Calculated properties

* (100)-oriented 180° domain wall in tetragonal PbTiO3, -2% epitaxial strain, polar axis along the film normal: r2SCAN+rVV10 (remark: not checked against measurements) computed band gap (of a single domain, on the supercell's k-mesh) 2.08 eV, computed band gap (with the walls, on the supercell's k-mesh) 2.05 eV, valence band edge relative to a single domain's -0.01 eV, conduction band edge relative to a single domain's -0.04 eV
* Al in place of one Ti atom 4.6 Å below the Si/Ti-terminated C54-TiSi2(131) surface, axes a < b < c: RPBE on rescaled rev-vdW-DF2 geometries (remark: the same calculation in rev-vdW-DF2 missed its lab check on pure metals) substitution energy (Al taken from solid Al, Ti returned to solid Ti) 2.58 eV
* pristine Ru(0001) against a methylated amorphous SiO2 model of SiOCH bearing 2.8 Si-CH3 and 1.4 OH groups per nm², initial uptake of tricarbonyl(trimethylenemethane)ruthenium after the inhibitor thiophene (100 Pa; a full layer wherever it stays), precursor gas at 10 Pa: transition-state theory on rev-vdW-DF2//r2SCAN+rVV10 (no better than guessing on published processes) (remark: this method missed its lab check on sticking probabilities; first steps on ideal surfaces, not a film's selectivity; one patch of a glass that a learned potential made; the slab may have a lower form; this approach missed its lab check on selectivity; uptake on Ru(0001) may be too high; uptake on SiOCH may be too low) log10 of the uptake rate on Ru(0001) over that on SiOCH (150 °C) 5.8
* dissociation of adsorbed Al(N(CH3)2) into Al* and N(CH3)2* on Mo(321): RPBE//rev-vdW-DF2 activation barrier from the adsorbed reactant 0.49 eV
* zinc blende GeSi (space group No. 216), Pt_Si center: DD-RSH-CAM (remark: unreliable, as a larger cell changes the relaxation energy greatly) mean phonon energy (hole capture at charge -1) 30 meV
* single O adatom on a freestanding 1T-PtSe2 monolayer: rev-vdW-DF2 most stable charge with Fermi level in mid gap 0.00 e
* gas-phase ion-pair process e + B2Cl4 → BCl2⁺ + BCl2⁻ + e, parent molecule: diboron tetrachloride: r2SCAN-D4//ωB97X-D3(BJ) (remark: not checked against measurements) thermochemical threshold energy at 0 K 10.33 eV
* HfO2:Ce (Pca2₁, Ce on 6.25% of cation sites), on a (111) polar-phase template at +2% epitaxial strain, in its own energetically favored orientation, one Hf30Ce2O64 quasirandom configuration: r2SCAN+rVV10 effective coordination number of Ce 6.6, mean bond length of Ce 2.271 Å, effective coordination number of Hf 6.7, mean bond length of Hf 2.144 Å, effective coordination number of O 3.4, mean bond length of O 2.149 Å
* I4/mmm Pt2Si(112) with 14.6 O atoms per nm², deposited at random and annealed, averaged over 2 configurations, surface cell area 137 Å²: r2SCAN mean Pt-O bond length between added atoms and the substrate 2.09 Å, mean Si-O bond length between added atoms and the substrate 1.65 Å
* Al-doped polar orthorhombic Hf0.5Zr0.5O2 (Pca2₁) with Al on 6.25% of cation sites and charge-compensating vacancies on 1.56% of O sites, (111) film, -2% epitaxial strain, one Hf15Zr15Al2O63 SQS supercell: r2SCAN+rVV10 (remark: the polar phase is strongly distorted) volume per cation site 32.99 Å³, mean polar displacement of the anions from their fluorite sites 0.170 Å, mean in-plane stress (positive if tensile) -4.0 GPa
* melt-quenched amorphous InGaZnO4 (quench rate 270 K/ps), Zn atom (bonded to 4 O; 3.54 Å from the defect) at an O vacancy holding two H (charge 0; as two H on metals; the missing O was bonded to 1 In, 1 Ga and 2 Zn; nearest metals Ga at 1.8 Å, Zn at 2.0 Å, In at 2.2 Å, Zn at 2.3 Å and In at 3.6 Å): r2SCAN (remark: such values missed their lab check; a learned potential made the glass) quadrupole coupling C_Q of ⁶⁷Zn 24.5 MHz, field-gradient asymmetry η 0.36
* TiCl4/TiN(111) (Ti-terminated, clean), adsorbed without dissociation, 1.08/nm²: rev-vdW-DF2 (remark: the same calculation in r2SCAN+rVV10 missed its lab check; partly dissociated, with a bond stretched by over 18%; may include a change of the slab's magnetic state; at best metastable, as a reacted form is lower in r2SCAN+rVV10) adsorption energy (negative if bound) -5.69 eV
* scission of surface-bound SiHOH into surface-bound OH and SiH on Ru(10-11): RPBE//rev-vdW-DF2 (remark: not checked against measurements) reaction energy (each species adsorbed separately) 0.15 eV
* the gas-phase reaction Ge(OMe)4 + H2S → Ge(OMe)3(SH) + MeOH: PBE0-D3(BJ) (remark: not checked against measurements; the barrier from the reactants' complex may be much higher) activation enthalpy at 298 K (one step, from separated reactants) 56.2 kJ/mol, activation entropy at 298 K and 1 bar (one step, from separated reactants) -162 J/(mol K)
* Ta_6 cluster on a 1T-HfS2 monolayer, no chemical reaction with the support: HSE06+D3(BJ)//r2SCAN+rVV10 (remark: the same calculation in r2SCAN+rVV10 missed its lab check; rests on an intact structure that is metastable against reacting with the surface) energy of the heaped or upright form less the flat-lying form -1.69 eV
* perovskite SrTiO3 with 1 Hf for Ti in 4 formula units, (001) film at +1% biaxial strain, space group P1: r2SCAN+rVV10 (remark: not checked against measurements; for one orientation of the dopants) strain energy relative to the stress-free cell 18.6 meV per formula unit, mean in-plane stress (positive if tensile) 3.0 GPa
* amorphous 4:1:1 indium-gallium-zinc oxide, O atom (bonded to 2 In and 1 Ga; 3.38 Å from the defect) at interstitial H (charge -1; as a hydroxyl; nearest metals Zn at 2.2 Å, In at 2.4 Å, In at 2.6 Å, Ga at 2.7 Å and Zn at 3.2 Å): HSE06 on r2SCAN geometries (remark: such values missed their lab check; a learned potential made the glass; the structure isn't a minimum in HSE06; metals trap two of the electrons, and in HSE06 such forms are almost never as stable as charge +1; includes a lasting rearrangement of the glass) quadrupole coupling C_Q of ¹⁷O 5.29 MHz
* one W atom on free-standing graphene with a single C vacancy under 2% biaxial tensile strain: rev-vdW-DF2 on r2SCAN+rVV10 geometries (remark: not checked against measurements; leaving the opening costs more) barrier to pass through the sheet from where it lands 3.72 eV
* α-quartz silicon dioxide, Cu_i–N_O pair, charge +2, spin 1, about C1 symmetry, nucleus: O with 2 Si at 1.68 Å and 1 Cu at 1.91 Å, 3.75 Å from the atom with the most spin: HSE06 net p spin on the atom (in its PAW sphere) 0.030 electrons
* beta-trisilicon tetranitride, O_N–C_Si pair, charge +1, on the N site with 3 Si at 1.73 Å, atom: O with 2 Si at 1.64 to 1.65 Å, part of the defect: HSE06 ΔSCF on r2SCAN geometries (remark: such values missed their lab check) core-level O 1s binding-energy shift (relative to O on N's site at charge +1) -2.03 eV
* amorphous In-Zn-O with In:Zn = 1:3, Zn atom (bonded to 4 O; to 5 O without the defect; 2.11 Å from the defect) at an O vacancy holding two H (charge +2; as one H on metal and a hydroxyl; the missing O was bonded to 2 In and 2 Zn; nearest metals Zn at 1.8 Å, Zn at 2.3 Å, In at 2.5 Å, In at 2.6 Å and Zn at 2.8 Å): LAK on r2SCAN geometries (remark: such values missed their lab check; a learned potential made the glass) quadrupole coupling C_Q of ⁶⁷Zn 36.3 MHz
* m-hafnium dioxide, Li_Hf center, μ_tot(q = +1) = 2 μB, μ_tot(q = 0) = 1 μB: HSE06 (remark: the same atoms are lower as another defect; from an extrapolated curve; such values missed their lab check) relaxation energy (charge +1, from the geometry of charge 0) 1.29 eV, Huang Rhys factor (charge +1, from the geometry of charge 0) 34
* the reactant complex of the gas-phase abstraction TiCpCl3 + SiH3 → TiCpCl2 + SiH3Cl, doublet: PBE0-D3(BJ)//ωB97X-D3(BJ) (remark: not checked against measurements) enthalpy at 298 K relative to the separated reactants -8.0 kJ/mol
* cubic CsTe2O6 (space group No. 227), at the r2SCAN equilibrium geometry: LAK (remark: its Fermi surface is small, so slight doping could change this greatly) product ρλ of resistivity and mean free path (constant mean free path) 165 ×10⁻¹⁶ Ω m²
* aqueous oxidation of the Si-C bond of Si(OH)3-CH2SiH3 (a cluster model of SiC or SiCO) by peracetic acid, stepwise oxidation mechanism, 3 additional explicit waters, etchant concentration 1 mol/L: ωB97M-V/SMD//B3LYP-D4 (remark: this method missed its lab check; probably too high, as this functional overestimates saddles with a long O-O bond) gas-phase electronic part of the Gibbs energy barrier at 25 °C 92.1 kJ/mol, continuum solvation part of the Gibbs energy barrier at 25 °C -2.9 kJ/mol, zero-point part of the Gibbs energy barrier at 25 °C 8.0 kJ/mol, thermal enthalpy part of the Gibbs energy barrier at 25 °C -2.5 kJ/mol, entropic (-TΔS) part of the Gibbs energy barrier at 25 °C 60.9 kJ/mol
* the aqueous cleavage of the Hf-O bond of Hf(OH)3-OSi(OH)3 (a cluster model of a silicate of Hf) by F⁻, 3 further explicit waters, etchant at 1 mol/L, a path on which the metal first binds the new group: PBE0-D3(BJ)/SMD//B3LYP-D4 (remark: this method missed its lab check; includes the metal's uptake of water; the metal may hold too few waters; forms with a further bridge, which can be much lower, were left out) Gibbs energy of the product complex relative to the separated reactants (25 °C) -37.0 kJ/mol
* Si32C16O48H32 supercell representing OSG (SiCOH) with one CH2 bridge per three oxygen bridges, reaction Si-O + H2O → Si-OH + H-O of one molecule with one Si-O bond, scission of a representative 1.64 Å bond, with 2 O and 2 C around the attacked silicon and 2 Si subtending 131° at the leaving oxygen: r2SCAN+rVV10 (remark: not checked against measurements; the glass is a bond-switching model) energy of the molecule beside the bond before it reacts (relative to the free gas and the empty glass) -0.59 eV
* α-aluminium oxide (space group No. 167), H_i center, charge 0, spin 1/2, about S6 symmetry, nucleus: Al with 6 O at 1.85 to 1.98 Å, 2.77 Å from the atom with the most spin, mean of 6 alike: r2SCAN on HSE06 geometries (remark: this charge is never the stable one) quadrupole coupling eQVzz/h of ²⁷Al 1.66 MHz, net spin on the atom (in its Voronoi cell) -0.001 electrons
* the gas-phase reaction SiH4 → SiH2 + H2: ωB97M-V//PBE0-D3(BJ) reaction enthalpy at 298 K 235.3 kJ/mol, Gibbs energy of reaction at 298 K and 1 bar 196 kJ/mol, Gibbs energy of reaction at 500 K and 1 bar 168 kJ/mol, Gibbs energy of reaction at 700 K and 1 bar 139 kJ/mol
* decomposition of chemisorbed or physisorbed SiF2 to surface-bound SiF and F on Si/Ti-terminated Ti5Si3(0001): rev-vdW-DF2 (remark: the program warned about an electronic state; the barrier may be too low, as DFT didn't follow the whole path) Si-F distance in the transition state (breaking bond) 2.55 Å, magnitude of the transition state's imaginary frequency (rigid slab) 52 cm-1, net Bader charge on the adsorbate in the transition state -1.09 e, zero-point correction to the forward barrier -0.02 eV
* cubic carbon (space group No. 227), Ti_i center, neutral, defect concentration 1 × 10²⁰ cm⁻³: HSE06 (partly with r2SCAN force constants) + T-matrix and Boltzmann transport (remark: the same calculation in r2SCAN missed its lab check; from a small supercell, whose images affect the defect strongly) reduction of the lattice thermal conductivity at 300 K 79 %, added thermal resistivity at 300 K 1.4 m K/kW
* Si(111), with one H on each top Si atom, reacted RuO4 (split into Ru (on Si), 2 × OH (with H from the slab, on Si) and 2 × O (on Si)), coverage 0.87 per nm²: r2SCAN on r2SCAN+rVV10 geometries (remark: other products may be lower) shift of the vacuum level by the adsorbate (relative to the adsorbate-free surface) -0.47 eV